4H-SiC (P63mc), N on C's site next to interstitial H, 4H polytype, charge 0, Cs symmetry, atom: the defect's N, with 4 Si and 1 H as neighbours / r²SCAN / Einstein frequency along the stiffest axis (all other atoms fixed): 656 cm-1 / second-highest vibrational wavenumber from the single-atom partial Hessian (all other atoms frozen): 651 cm-1 / Einstein wavenumber along the softest principal axis (all other atoms fixed): 555 cm-1
Ge-I, Si-H pair (Si_Ge–H_i), at the measured lattice, charge +1, C3v symmetry, atom: the defect's Si, with 1 H and 3 Ge as neighbours / r²SCAN / Einstein frequency along the stiffest axis (all other atoms fixed): 364 cm-1 / second-highest vibrational wavenumber from the single-atom partial Hessian (all other atoms frozen): 364 cm-1 / Einstein wavenumber along the softest principal axis (all other atoms fixed): 360 cm-1
diamond cubic Si (Fd-3m), B-N pair (B_Si–N_Si), charge 0, C3v symmetry, atom: the defect's N, with 3 Si as neighbours / r²SCAN / Einstein frequency along the stiffest axis (all other atoms fixed): 601 cm-1 / second-highest vibrational wavenumber from the single-atom partial Hessian (all other atoms frozen): 596 cm-1 / Einstein wavenumber along the softest principal axis (all other atoms fixed): 334 cm-1
beta-Ga2O3 (C2/m), C on O's site next to Ti on Ga's site, charge +1, at a 3-fold site of O and a 6-fold site of Ga, Cs symmetry, atom: the defect's C, with 1 O, 2 Ga and 1 Ti as neighbours / PBEsol at r²SCAN's lattice / Einstein frequency along the stiffest axis (all other atoms fixed): 722 cm-1